First-principles data

one B solute atom at a substitutional site 1.9 Å under the FM Co(0001) surface / rev-vdW-DF2 / B z-coordinate relative to the top atoms of the clean slab (positive towards vacuum): -2.01 Å / B offset from the lattice site: 0.06 Å / nearest-neighbor B–Co distance: 2.34 Å / QTAIM charge of B: -0.31 e / change in the slab's magnetic moment: -2.9 μB / max. host atom displacement: 0.13 Å